Simulation summary

* TiMo5Al2 (P-4m2): HSE06 formation energy per atom -0.3 eV/atom
* LuI3O9 (P21/c), on the lattice of EuI3O9: PBEsol average nearest-neighbor distance ⟨d_NN⟩ 1.875 angstrom, ⟨d⟩ from the Lu site to its 9 NNs 2.435 angstrom
* MgPbSnTe3 (P3m1, No. 156), under uniaxial strain of +3% in the [0001] direction: r2SCANh theoretical E_g 0.4 eV
* BeMg3S2Se2 (R3m), -0.75% biaxial strain in the (10-10) plane: r2SCAN electron effective mass m* 0.27 mₑ